Calculated properties

## IrSbSe$_{4}$ (space group No. 11)
HSE06 hybrid DFT results
calculated E$_{g}$: 0.0 eV

## HgMg$_{2}$Se$_{3}$ (space group No. 9)
G0W0 with spin-orbit coupling results
calculated E$_{g}$: 2.5 eV

## cubic ZrCaO$_{3}$
r2SCAN meta-GGA results
calculated E$_{g}$: 3.9 eV

## VCu$_{3}$Se$_{3}$S (space group No. 160)
HSE06 hybrid DFT results
calculated E$_{g}$: 1.7 eV

## Ge$_{2}$Sb$_{2}$Se$_{5}$ (space group No. 164)
r2SCAN+rVV10 results
calculated E$_{g}$: 0.3 eV

## C$_{4}$N$_{4}$Te (space group No. 19)
HSE06 hybrid DFT results
calculated E$_{g}$: 2.2 eV

## PtNa$_{2}$Se$_{2}$ (space group No. 36)
HSE06 hybrid DFT results
calculated E$_{g}$: 1.8 eV

## Hf3CP (space group Cmcm)
r2SCAN meta-GGA results
calculated E$_{g}$: 0.0 eV